{"compound": "LaPtSi₂", "space_group": "Cmcm", "method": "r2SCAN", "mean density of states in a window of roughly ±0.4 eV centred on EF [states/eV per atom]": 0.337, "polycrystalline shear modulus in the Voigt-Reuss-Hill approximation [GPa]": 64.33, "aggregate Young's modulus Y (VRH) [GPa]": 164.6, "ν (Hill average)": 0.279, "longitudinal acoustic velocity (polycrystalline average) [km/s]": 5.053, "S-wave velocity of the polycrystalline material [km/s]": 2.797}
{"compound": "Cs₂TaF₂Br₄", "space_group": "C2/m", "method": "PBEsol", "mean density of states in a window of roughly ±0.2 eV centred on EF [states/eV per atom]": 0.486, "polycrystalline shear modulus in the Voigt-Reuss-Hill approximation [GPa]": 5.08, "aggregate Young's modulus Y (VRH) [GPa]": 12.86, "ν (Hill average)": 0.266, "longitudinal acoustic velocity (polycrystalline average) [km/s]": 1.855, "S-wave velocity of the polycrystalline material [km/s]": 1.048}